First-principles data

La4O4Se3 (space group Amm2), (100) surface, ending in half a plane of LaOSe over LaO, from the bulk band edges; r2SCAN meta-GGA; electron affinity: 2.87 eV
Ca2LaNbO6 (space group R3), Mg-on-La substitution; r²SCAN with HSE06 band edges (remark: further charges may be stable); transition level above valence band (0/-1): 1.22 eV; transition level below conduction band (0/-1): 4.11 eV
Ca2In(100) (space group Pnma), Ca-terminated, with In beneath; r2SCAN meta-GGA; work function: 2.89 eV
La3Ni2P2N3(103) (space group I4/mmm), La-terminated, with La and Ni beneath; r2SCAN meta-GGA; work function: 3.13 eV
Tm6ReO12(21-34) (space group R-3), Tm6ReO12-terminated, with Tm6ReO12 beneath; r2SCAN meta-GGA; outer atoms move out from slab middle (Re): -0.17 Å
AgGaTeSe (space group Cc), F-on-Se substitution, under the most favorable growth conditions for the defect; r²SCAN+rVV10 with HSE06 band edges; formation energy with Fermi level in mid gap: 1.76 eV
MoFe2P12 (space group Pbcn), Fe vacancy; HSE06 hybrid DFT (remark: further charges may be stable); transition level above valence band (0/-1): 0.49 eV; transition level below conduction band (0/-1): 0.15 eV
α-CuInSe2, In-on-Cu antisite; HSE06 hybrid DFT (remark: further charges may be stable); transition level above valence band (+2/+1): 0.84 eV; transition level below conduction band (+2/+1): 0.02 eV; transition level above valence band (+1/0): 0.86 eV; transition level below conduction band (+1/0): 0.00 eV